First-principles data

[DFT-PBEsol] Hg1 La1 Pd2 Rh2 (Imm2, #44): formation enthalpy = -0.42 eV/atom
[rev-vdW-DF2] Ag1 Bi1 Cu4 (F-43m, #216), substitutional Mg impurity at the Ag site, substituted fraction x = 1/4: ΔE_sub = -0.54 eV
[DFT-PBEsol] (100)-oriented Al1 Cu1 Zn2 surface (Pmmn, #59), d_slab = 6.4 Å: surface energy γ = 0.95 J m⁻²
[DFT (LDA)] Sr6ZnBi2 (P-62m), (10-10) surface, 15.3 Å film: workfunction = 1.50 eV
[DFT-r2SCAN] bixbyite In2O3 (Ia-3): calculated largest E_g near the Fermi energy = 1.624 eV, calculated gap between the highest occupied and lowest unoccupied levels = 1.624 eV; vs experimental value: band gap = 2.89 eV
[PBEsol+DMFT] Al3 Ir2 Ni1 Y3 (P-62m, #189): largest screened d-shell local moment in the paramagnetic phase = 0.040 μ_B, largest instantaneous d-electron local moment = 0.998 μ_B, quasiparticle mass enhancement factor m*/m_b = 1.026
[MACE-MPA-0 (machine-learned potential)] Nb1 W4 Zr1 (F-43m, #216), substitutional Hf impurity at the W site, substituted fraction x = 1/16: ΔE_sub = 0.99 eV
[DFT-PBEsol] Pd1 Pt1 Ti1 (Pnma, #62), neutral Pd monovacancy, periodic cell with 24 atoms: density of states within about 0.4 eV of the Fermi energy = 0.680 states/eV per atom
[HISS+SOC] As1 I1 Te1 (P2_1/m, #11): calculated electronic band gap = 1.35 eV
[HISS] Cu3Ge (Pm-3m), (311) surface, 11.0 Å film: calculated electronic band gap = 0.00 eV
[DFT-PBEsol] In2 Rh1 (P4/mmm, #123): density of states within about 0.4 eV of the Fermi energy = 0.489 states/eV per atom
[SG4] Pt3S2Se2Te2 (Cm), (010) surface, 5.8 Å film: density of states within about 0.2 eV of the Fermi energy = 0.382 states/eV per atom
[DFT-PBEsol] C4 Hf4 Nb1 (I4/m, #87), substitutional Mo impurity at the Nb site, substituted fraction x = 1/4: density of states within about 0.4 eV of the Fermi energy = 0.398 states/eV per atom
[DFT-PBEsol] cupric molybdate-III, substitutional Pd impurity at the Cu site, substituted fraction x = 1/4 (remark: not the ground state): density of states within about 0.4 eV of the Fermi energy = 0.273 states/eV per atom, spin polarization near the Fermi level = -14.68 %, net μ_spin per cell = 2.949 μ_B, max. atomic spin moment m_s = 0.572 μ_B
[evGW0@r2SCAN] tetragonal potassium azide: calculated electronic band gap = 7.47 eV
[DFT-HSE06] As1 Ni2 P1 Pd2 (P4mm, #99): density of states within about 0.4 eV of the Fermi energy = 0.479 states/eV per atom
[DFT-r2SCAN] Cu2 In1 Mn1 Se4 (I-42m, #121): unit-cell parameter a = 5.733 Å, c = 11.39 Å
[DFT-r2SCAN] Al1 La3 N1 (R-3m, #166): density of states within about 0.4 eV of the Fermi energy = 0.504 states/eV per atom
[PBE0] KFeFCl2 (P4/mmm), S substituting for F, 1 in 6 (remark: doubtful): calculated largest E_g near the Fermi energy = 2.493 eV
[MACE-MPA-0 (machine-learned potential)] Ba3 O9 Sc1 Ti2 (P-3m1, #164), neutral Ba monovacancy (site 1 of 2), 30-atom supercell, elemental reference states: ΔE_f = 8.78 eV
[r2SCAN+rVV10] Mo1 S3 Te5 W3 (P1, #1), substitutional Cl impurity at the S site (site 3 of 3), substituted fraction x = 1/6: unit-cell parameter a = 3.390 Å, length of lattice vector b = 5.876 Å, c = 14.20 Å, mean distance between the dopant and its 3 nearest neighbours = 2.558 Å, atomic volume change ΔΩ/Ω_0 = 0.432 %
[DFT-PBEsol] B4 Co2 La2 Rh3 (Fmmm, #69), neutral B antisite on the Co site, periodic cell with 33 atoms: density of states within about 0.4 eV of the Fermi energy = 0.385 states/eV per atom
[DFT-PBEsol] Rh2BiPS2 (P21): mean atomic volume = 17.1 A^3/atom
[DFT-r2SCAN] I12 Ni1 Sc7 (R-3, #148), neutral I antisite on the Sc site (6-fold site), 40-atom supercell, elemental reference states: ΔE_f = 2.34 eV
[DFT-HSE06] Cu2 Ti1 (Fd-3m, #227): density of states within about 0.4 eV of the Fermi energy = 0.430 states/eV per atom, spin polarization near the Fermi level = -2.12 %, max. atomic spin moment m_s = 1.733 μ_B
[DFT-HSE06] (001)-oriented Ir3 Ti4 surface (P-1, #2), d_slab = 11.7 Å (remark: doubtful: it includes the strain energy of another functional's geometry): surface energy γ = 2.12 J m⁻²
[MS1] Ga4Al4AsPSb6 (Cm) (remark: doubtful: it includes the strain energy of another functional's geometry): formation energy referenced to the P3m1 phases of Ga2Al2AsSb3 and Ga2Al2PSb3 = -0.476 meV/atom
[HISS] (100)-oriented Mg2 S5 Zn3 surface (I-4m2, #119), d_slab = 5.8 Å: conduction band minimum below the vacuum level = 3.01 eV
[DFT-r2SCAN] Ag1 Fr1 S1 (Cmcm, #63): unit-cell parameter a = 7.243 Å, length of lattice vector b = 9.024 Å, c = 6.528 Å, density = 5.650 g/cm3, average nearest-neighbor distance ⟨d_NN⟩ = 2.788 Å, avg. distance from Ag to its 2 NNs = 2.362 Å
[DFT-r2SCAN] Mg8ScPt6 (R-3), (11-20) surface, 7.7 Å film: workfunction = 3.96 eV
[DFT-r2SCAN] (100)-oriented Cu3 In1 surface (I4/mmm, #139), d_slab = 7.6 Å: surface energy γ = 1.32 J m⁻²
[DFT-r2SCAN] Fe11Si (Cmmm), (010) surface, 11.8 Å film: surface energy γ = 2.68 J m⁻²